DFT results

Crystal & Symmetry & System & Method & Remark & Result \\
\hline
HfZrO4 (HZO) & #7 & Y incorporated on the Hf sublattice neighboring a vacant O site, polar orthorhombic phase, Hf and Zr in alternate (001) planes, charge 0, spin 1/2, on the O site with 2 Hf and 1 Zr at a mean 2.11 Å, about C1 symmetry, nucleus: Zr with 7 O at 2.04 to 2.28 Å, 3.54 Å from the atom with the most spin & DD-PBE0 on HSE06 geometries & - & ⁹¹Zr quadrupole coupling constant C_Q 22.4 MHz; Voronoi spin population of the atom 0.006 electrons \\
monoclinic ZrO2 & P21/c & N on O's site next to Ta on Zr's site, charge -1, spin 1/2, on the O site with 4 Zr at a mean 2.21 Å, about C1 symmetry, nucleus: Zr with 7 O at 2.05 to 2.29 Å, 3.48 Å from the atom with the most spin & HSE06 & not checked against measurements & ⁹¹Zr quadrupole coupling constant C_Q -21.1 MHz; asymmetry parameter of the electric-field-gradient (EFG) tensor 0.22 \\